First-principles data

| Compound | Space group | Theory | Result |
|---|---|---|---|
| Hg$_4$BeSe$_5$ | I-4, #82 | HSE06 | calculated direct band gap 0.61 eV |
| Rb$_2$Nb$_3$Cl$_9$ | C2/m, #12 | HSE06 | calculated direct band gap 1.60 eV; calculated energy gap including spin-orbit interaction 1.57 eV |